Simulation summary

With DFT-HSE06, we obtain for tetragonal Ag1 Ru1 Ti1 Y1 in No. 99 (with the lattice vectors of YScRuAg) a N(E) within ~0.2 eV of E<sub>F</sub> of 0.657 states/eV per atom and a mean magnitude of the group velocity on the Fermi surface of 3.348 10⁵ m/s.
With TM, we obtain for C15 ZrCo<sub>2</sub> in No. 227 (+0.8% uniaxial deformation along [001]) a N(E) within ~0.2 eV of E<sub>F</sub> of 1.264 states/eV per atom, a strain-induced change in total energy of 0.585 meV per atom and a uniaxial normal stress (compression negative) of 1.746 GPa.
With r2SCAN+rVV10, we obtain for orthorhombic In3 La4 Ni1 in No. 25 a N(E) within ~0.2 eV of E<sub>F</sub> of 0.876 states/eV per atom.
With BEEF-vdW, we obtain for Pt3Pd in Pm-3m a N(E) within ~0.2 eV of E<sub>F</sub> of 1.940 states/eV per atom, a ħω_p (directional average) of 7.130 eV and a product of resistivity and electron mean free path, averaged over directions of 4.492 10⁻¹⁶ Ω m².
With r2SCAN+SOC, we obtain for RhPtAl2 in Pmmm a N(E) within ~0.2 eV of E<sub>F</sub> of 0.268 states/eV per atom and a mean magnitude of the group velocity on the Fermi surface of 7.845 10⁵ m/s.
With DFT-PBEsol, we obtain for V2Pd in P4/nmm (at 4 GPa) a N(E) within ~0.2 eV of E<sub>F</sub> of 0.866 states/eV per atom.
Calculations on rhombohedral P2 Sc1 Ti1 in No. 166 with DFT-r2SCAN yield a N(E) within ~0.2 eV of E<sub>F</sub> of 0.510 states/eV per atom and a mean magnitude of the group velocity on the Fermi surface of 4.420 10⁵ m/s.
With AM05, we obtain for tetragonal Ag1 Ca1 Cu1 in No. 129 (with the lattice vectors of CaMgCu) a N(E) within ~0.2 eV of E<sub>F</sub> of 0.473 states/eV per atom.
With optB88-vdW, we obtain for Ta3VW4 in P4/mmm a N(E) within ~0.2 eV of E<sub>F</sub> of 0.740 states/eV per atom.
With SG4, we obtain for Ti2ZrVGe2 in P-4m2 (-1.5% biaxial strain in the (001) plane, other dimensions held) a N(E) within ~0.2 eV of E<sub>F</sub> of 0.827 states/eV per atom, a strain-induced change in total energy of 7.641 meV per atom and an average in-plane stress (tensile positive) of -4.969 GPa.
With DFT-HSE06, we obtain for tetragonal Mo1 Nb1 Ta1 W1 in No. 139 (-1.5% (001) biaxial strain) a N(E) within ~0.2 eV of E<sub>F</sub> of 0.551 states/eV per atom, a strain-induced change in total energy of 10.01 meV per atom and an average in-plane stress (tensile positive) of -6.976 GPa.
With DFT-PBEsol, we obtain for monoclinic Al2 C1 Fe2 La2 in No. 12 ((001) plane strained biaxially by +1.6%, remaining dimensions unchanged) a N(E) within ~0.2 eV of E<sub>F</sub> of 0.752 states/eV per atom, a strain-induced change in total energy of 5.474 meV per atom and an average in-plane stress (tensile positive) of 2.930 GPa.
Calculations on tetragonal Cu1 Mg2 Sc2 in No. 139 (-1.5% uniaxial deformation along [100]) with OFR2 yield a N(E) within ~0.2 eV of E<sub>F</sub> of 0.737 states/eV per atom.
Calculations on tetragonal In1 Ta3 in No. 123 (uniaxial ε_[001] = +2.4%, ε<sub>⊥</sub> = 0) with HSE12s yield a N(E) within ~0.2 eV of E<sub>F</sub> of 0.440 states/eV per atom and a mean magnitude of the group velocity on the Fermi surface of 4.628 10⁵ m/s.
Calculations on ScCuIn in F-43m (on the lattice of ScZnIn) with WC yield a N(E) within ~0.2 eV of E<sub>F</sub> of 1.183 states/eV per atom and a mean magnitude of the group velocity on the Fermi surface of 2.699 10⁵ m/s.
Calculations on orthorhombic Al1 Cu1 W1 in No. 69 with HSEsol yield a N(E) within ~0.2 eV of E<sub>F</sub> of 0.287 states/eV per atom.
Calculations on tetragonal Cu2 Pb1 S4 Zn1 in No. 82 with vdW-DF2 yield a N(E) within ~0.2 eV of E<sub>F</sub> of 0.288 states/eV per atom.
Calculations on orthorhombic C2 Hf1 Sn3 Zr4 in No. 69 with DFT-PBEsol yield a N(E) within ~0.2 eV of E<sub>F</sub> of 0.786 states/eV per atom, a Voigt–Reuss–Hill shear modulus of 28.01 GPa, a Young's modulus (Voigt–Reuss–Hill average) of 77.52 GPa, a ν<sub>H</sub> of 0.384, a speed of sound (longitudinal, polycrystalline) of 4.325 km s⁻¹ and a shear sound speed (polycrystalline) of 1.878 km s⁻¹.
Calculations on rhombohedral BaBiO<sub>3</sub> ((11-20) plane strained biaxially by +2.25%, remaining dimensions unchanged) with DFT (LDA) yield a N(E) within ~0.2 eV of E<sub>F</sub> of 0.087 states/eV per atom and an average in-plane stress (tensile positive) of 5.020 GPa.
Calculations on cubic Ge2 Rh1 in No. 225 with DFT-HSE06 yield a N(E) within ~0.2 eV of E<sub>F</sub> of 0.320 states/eV per atom and a mean magnitude of the group velocity on the Fermi surface of 9.148 10⁵ m/s.
Calculations on orthorhombic Au2 Cs1 F3 in No. 71 with vdW-DF3-opt2 yield a N(E) within ~0.2 eV of E<sub>F</sub> of 0.315 states/eV per atom.
Calculations on tetragonal Cu1 Mo1 Nb1 in No. 129 with TM yield a N(E) within ~0.2 eV of E<sub>F</sub> of 0.816 states/eV per atom.
Calculations on Zn2Cu3Ge in R-3m with r2SCAN+SOC yield a N(E) within ~0.2 eV of E<sub>F</sub> of 0.260 states/eV per atom.
With optB88-vdW, we obtain for cubic Co2 Cu1 Nb1 in No. 225 (with the lattice vectors of NbCo<sub>2</sub>Al) a N(E) within ~0.2 eV of E<sub>F</sub> of 0.458 states/eV per atom, a mean magnitude of the group velocity on the Fermi surface of 3.178 10⁵ m/s and a maximum atom-resolved spin moment of 0.000 μB.